DFT results

WMo2S4Se2 in P3m1, neutral Mo-on-Se antisite (next to 3 Mo), 36-atom cell, from the pure elements; rev-vdW-DF2; energy of formation: 4.62 eV
BaIn$_{2}$SiGe in I4mm, no. 107, neutral barium-on-indium antisite, 25-atom supercell, elemental reference states; r²SCAN (remark: doubtful: it includes the strain energy of another functional's geometry); energy of formation: 0.24 eV
4H-Ge, neutral vacancy (site 2 of 2), 32-atom supercell, elemental reference states; r²SCAN; energy of formation: 2.54 eV
HfSiC$_{2}$ in P3m1, no. 156, neutral vacancy on the hafnium sublattice (site 1 of 3), 36-atom supercell, elemental reference states; revPBE (remark: doubtful: it includes the strain energy of another functional's geometry); energy of formation: 6.67 eV
MgCuAl$_{2}$ in Cmcm, no. 63, neutral aluminum self-interstitial, 32-atom supercell, elemental reference states; WC (remark: doubtful: it includes the strain energy of another functional's geometry); energy of formation: 2.07 eV
Ti7NiSi8 in Cm, neutral Si vacancy (site 6 of 6), 32-atom cell, from the pure elements; PBE; energy of formation: 2.12 eV
6H-SiC, neutral vacancy on the carbon sublattice (site 1 of 3), 48-atom simulation cell, Si-rich chemical potentials; PET-OMat-S+D3(BJ) (machine-learned potential); energy of formation: 3.09 eV
Si in P-1, neutral Si vacancy (site 4 of 4), 32-atom cell, from the pure elements; GFN1-xTB (tight binding); energy of formation: 1.95 eV
MoVS$_{3}$Te in P3m1, no. 156, neutral sulfur-on-molybdenum antisite, 24-atom supercell, elemental reference states; revTPSS (remark: doubtful: it includes the strain energy of another functional's geometry); energy of formation: 4.37 eV
LaB6 in Pm-3m, neutral La interstitial, 28-atom cell, La-rich; SevenNet-l3i5 (machine-learned potential); energy of formation: 6.43 eV
ordered Ge$_{0.7}$Si$_{0.3}$ in Cm, no. 8, neutral vacancy on the germanium sublattice (site 3 of 4), 30-atom simulation cell, Ge-rich chemical potentials; PBE (remark: doubtful: it includes the strain energy of another functional's geometry); energy of formation: 2.17 eV
Pt$_{2}$Si in P31m, no. 157, neutral platinum-on-silicon antisite (site 2 of 2), 27-atom simulation cell, Si-rich chemical potentials; optB88-vdW (remark: doubtful: it includes the strain energy of another functional's geometry); energy of formation: 4.42 eV
Zn$_{4}$SnSiO$_{8}$ in I-4, no. 82, neutral copper in an interstitial position, 28-atom supercell, elemental reference states; MACE-MPA-0 (machine-learned potential); energy of formation: 2.08 eV
PdAu in R-3m, neutral Pd-on-Au antisite, 32-atom cell, Pd-rich; r²SCAN (remark: doubtful); energy of formation: 0.03 eV
MgCdZn2O4 in P3m1, neutral O vacancy (next to 4 Zn), 32-atom cell, from the pure elements; PBEsol; energy of formation: 3.98 eV
PbVO$_{3}$ in P4mm, no. 99, neutral vacancy on the oxygen sublattice (1-fold site), 30-atom supercell, elemental reference states; r²SCAN (remark: doubtful: it includes the strain energy of another functional's geometry); energy of formation: 4.56 eV
PtPdSi$_{2}$ in Pmc2$_{1}$, no. 26, neutral silicon-on-palladium antisite, -2% biaxial strain in the (001) plane of the ordered structure, 32-atom supercell, referenced to the pure elements; LDA (remark: doubtful: it includes the strain energy of another functional's geometry); energy of formation: 2.92 eV
delafossite CuGaO$_{2}$ in R-3m, no. 166, neutral vacancy on the copper sublattice, 28-atom supercell, elemental reference states; PBEsol; energy of formation: 1.12 eV
BiSbSe$_{2}$ in P3m1, no. 156, neutral selenium-on-bismuth antisite (site 2 of 3), 36-atom supercell, elemental reference states; MACE-MPA-0 (machine-learned potential) (remark: doubtful: it includes the strain energy of another functional's geometry); energy of formation: 1.47 eV
PdNi$_{2}$ in P-3m1, no. 164, neutral vacancy on the palladium sublattice, 27-atom simulation cell, Pd-rich chemical potentials; PBE; energy of formation: 1.18 eV
CaTaFe$_{4}$ in F-43m, no. 216, neutral vacancy on the tantalum sublattice, 24-atom supercell, elemental reference states; PBEsol; energy of formation: 1.65 eV
Fe$_{5}$Co$_{3}$ in Im-3m, no. 229, neutral vacancy on the cobalt sublattice, 32-atom simulation cell, Co-rich chemical potentials; PBEsol; energy of formation: 1.97 eV
ZrGe$_{3}$Si$_{2}$N$_{8}$ in R-3m, no. 166, neutral vacancy on the silicon sublattice, 28-atom supercell, elemental reference states; PBEsol; energy of formation: 9.95 eV
NbMo$_{3}$As$_{4}$ in Pm, no. 6, neutral vacancy on the molybdenum sublattice (site 1 of 3), -1% biaxial strain in the (001) plane of the ordered structure, 32-atom supercell, referenced to the pure elements; SevenNet-0 (machine-learned potential); energy of formation: 0.50 eV